DFT results

formula; symmetry; case; method; remark; result
non-crystalline In-Ga oxide of metal composition In:Ga = 1:1; -; "In atom (bonded to 5 O; 2.76 Å from the defect) at interstitial H (charge -1; as a hydroxyl; nearest metals Ga at 2.3 Å, In at 2.5 Å, In at 2.8 Å, In at 3.1 Å and In at 3.4 Å)"; HSE06 on r2SCAN geometries; "such values missed their lab check, which had only other elements; a learned potential made the glass; metals trap two of the electrons, and in HSE06 such forms are almost never as stable as charge +1; includes a lasting rearrangement of the glass"; ¹¹⁵In quadrupole coupling C_Q (eQV_zz/h) 193 MHz
lone Mo adatom on an Zn-doped Mo(110) surface (1/4 of top-layer sites substituted); -; -; r2SCAN+rVV10; the added element's arrangement is assumed; "closest Mo separation at the diffusion saddle point (lowest-barrier hop) 2.24 Å; height above the topmost atom of the clean surface at the saddle point of the lowest-barrier hop 1.74 Å; net Bader charge at the saddle point of the lowest-energy hopping path 0.04 e; Hirshfeld spin moment (absolute value) of the diffusing adatom at the top of the lowest hopping barrier 1.95 μ_B"
wurtzite GaN; P63mc; As on Ga's site, neutral, 1e20 defects/cm³, averaged over directions; PBEsol (partly with r2SCAN force constants) + T-matrix and Boltzmann transport; the same calculation in r2SCAN missed its lab check; "κ_L (300 K, boundary MFP 20 nm) 15.5 W/(m·K); κ_L (300 K, boundary MFP 100 nm) 32.4 W/(m·K); κ_L (300 K, boundary MFP 1000 nm) 57.1 W/(m·K)"
monoclinic HfO2; -; B in an interstitial position, spin state with total moment 0 μB for defect charge +1 and 1 μB for defect charge 0; r²SCAN; "one charge is never the lowest (negative U); such energies were too low in their lab check"; Franck-Condon photoionization energy for electron release from charge 0 1.78 eV